Hf2Se6Zr (C2/m), 2D sheet, number of layers: 2 by HSE06@PBE -> calculated band gap 1.14 eV
K3P(0001) surface (P63/mmc), film 15.2 angstroms in thickness by PW91 -> calculated band gap 0.27 eV
MgHfN2 (I-42d), (110) surface, 5.1 Å film by PBE -> calculated band gap 1.16 eV
ordered AlP0.5As0.5(100) surface (Pmn21), film 5.9 angstroms in thickness by LDA -> calculated band gap 0.28 eV
ordered AlAs0.2Sb0.8(11-20) surface (R3m), film 6.4 angstroms in thickness by PBE+D3(BJ) (remark: doubtful: so small a gap may close between the k-points) -> calculated band gap 0.02 eV
InO6Sc2Y (R3) by SCAN -> calculated band gap 4.40 eV
AsSe3Tl3(11-20) surface (R3m), film 9.8 angstroms in thickness by PBEsol -> calculated band gap 1.03 eV; vs lab value: bulk AsSe3Tl3 (R3m): band gap = 1.3 eV
wurtzite CdS by B3LYP -> calculated band gap 2.46 eV; vs lab value: band gap = 2.42 eV (wurtzite, at Γ)